First-principles data

* amorphous In-Ga-Zn oxide (In:Ga:Zn = 3:2:1), O atom (bonded to 2 In and 2 Zn; 2.52 Å from the defect) at an O vacancy holding one H (charge -1; as H on metal; the missing O was bonded to 1 In, 1 Ga and 2 Zn; nearest metals Ga at 1.8 Å, Zn at 2.1 Å, In at 2.4 Å, Zn at 2.7 Å and Ga at 3.2 Å): LAK on r2SCAN geometries (remark: such values missed their lab check; a learned potential made the glass; it may ionize in a larger cell; metals trap two of the electrons, and in HSE06 such forms are almost never as stable as charge +1) quadrupole coupling C_Q of ¹⁷O 1.59 MHz
* β-Si3N4(10-10) with a mixed termination of 4.5 NH2 nm⁻² and 4.5 NH nm⁻², etch step (*N)3Si(NH2) + HF(g) → (*N)2SiF(NH2) + *NH (HF breaking the Si-N back bond), 1.32 nm² cell: r2SCAN+rVV10 (remark: charges from the smooth valence density) total Bader charge of the atoms that came from the gas (at the transition state) -0.25 e, total Bader charge of the atoms that came from the gas (with the products adsorbed) -0.39 e
* alpha-quartz GeO2, Al_Ge–P_Ge center, in its lowest form at each charge: DFT-HSE06 (remark: its two charges lie on unlike sites or axes; not checked against measurements) transition level above valence band (+1/0) 0.83 eV, pressure coefficient of the transition level's height above the valence band (+1/0) 16 meV/GPa, pressure coefficient of the transition level's depth below the conduction band (+1/0) 40 meV/GPa
* reaction HCl + Cd(OH)(TeH)(H2O)2 → CdCl(OH)(H2O)2 + TeH2 in aqueous solution, undissociated molecules at 1 mol/L in pure water, no explicit solvent: DLPNO-CCSD(T)/CBS//B3LYP-D4 plus ωB97M-V/SMD solvation (remark: checked against only a few measurements) Gibbs energy of reaction at 25 °C -12.7 kJ/mol
* N2H4(ad) → 2 NH2(ad) on Rh(111) (PF3 precoverage: 3.0 nm⁻²), 1.01 nm² cell: rev-vdW-DF2 (remark: not checked against measurements) reaction energy (each species adsorbed separately) -1.16 eV
* the aqueous equilibrium [Ge(OH)6]²⁻ + C2H4O3 ⇌ [Ge(C2H2O3)(OH)4]²⁻ + 2 H2O, ligand, in any protonation state: glycolate: LC-ωPBE-D3(BJ)/SMD//B3LYP-D4 with no outer waters (remark: not checked against measurements, and ωB97M-V/SMD's mean absolute error on binding constants is 9.3 log units) log10 of the equilibrium constant at 25 °C 16.3
* amorphous mixed oxide of indium, gallium and zinc in the atomic proportions 3:1:1, In atom (with a share of the trapped electrons; neighbours O at 2.13, 2.19, 2.19 and 2.22 Å; nearest metal In at 3.01 Å; 1.68 Å from the defect) at an O vacancy (charge 0; the missing O was bonded to 3 In; nearest metals In at 1.7 Å, In at 1.9 Å, In at 2.0 Å, In at 3.6 Å and Zn at 3.7 Å): LAK on r2SCAN geometries (remark: such values missed their lab check, which had only other elements; a learned potential made the glass) quadrupole coupling C_Q of ¹¹⁵In -162 MHz, field-gradient asymmetry η 0.18
* O loss from MoO2(acac)2* to give MoO(acac)2*, with O left adsorbed, on Mo(110) already covered by 11.4 adsorbed Si per nm², 1.75 nm² cell, acac: acetylacetonate: harmonic transition-state theory on rev-vdW-DF2 (remark: this method missed its lab check on clean surfaces' barriers; the surface itself rearranges; only an estimate, as no saddle converged; may be too fast, as any rise to the separated fragments isn't counted) log10 of the forward rate constant in s⁻¹ (200 °C) -1.4, log10 of the forward rate constant in s⁻¹ (300 °C) 1.0, log10 of the forward rate constant in s⁻¹ (400 °C) 2.7, log10 of the reaction probability per collision from the gas (300 °C) 0.0
* CO-precovered Ir(111) (5.6 CO per nm²) with adsorbed Ir(CH2CHCH2)(CO)3, 1.61 nm² cell: RPBE//rev-vdW-DF2 (remark: the same calculation in rev-vdW-DF2 missed its lab check on clean surfaces; a bond is so stretched that an adsorbate may be little more than its pieces; a ligand is bound by another atom than usual; an adsorbed state may be short-lived; it may split as it lands) change in adsorption energy from the clean surface (positive if weaker) 1.31 eV
* reaction NH3* + F* → NH2* + HF* on Ru(0001) precovered with 11.8 F per nm², 1.02 nm² cell: r2SCAN+rVV10//rev-vdW-DF2 (remark: the same calculation in rev-vdW-DF2 missed its lab check on clean surfaces' barriers; it binds differently on the clean surface) energy of the transition state less that on the clean surface, both relative to the gas 0.91 eV
* porous organosilicate glass (SiCOH) with a CH3:Si ratio of 2:3 (Si27C18O45H54 model), reaction Si-CH3 + H2S → Si-SH + CH4 of one molecule with one Si-CH3 bond, at one 1.84 Å bond picked for a low product, with the attacked Si bonded to 3 O and 1 C, and the leaving C to 3 H and 1 Si at angles of 109°, 111° and 113° to the bond: PBE0-D3(BJ) on r2SCAN+rVV10 geometries (remark: the glass is a bond-switching model) calculated gap of the cell at Γ (before the molecule comes) 7.77 eV, calculated gap of the cell at Γ (with the molecule beside it, before it reacts) 6.60 eV, calculated gap of the cell at Γ (at the transition state) 5.69 eV, calculated gap of the cell at Γ (in the product) 6.72 eV
* gaseous InH2(OSiMe3), name: dihydrido(trimethylsiloxo)indium: G0W0@ωB97X-D3(BJ)//ωB97X-D3(BJ) (remark: not checked against measurements) binding energy of occupied level 14 (counted from the highest, with levels of like energy grouped) 28.8 eV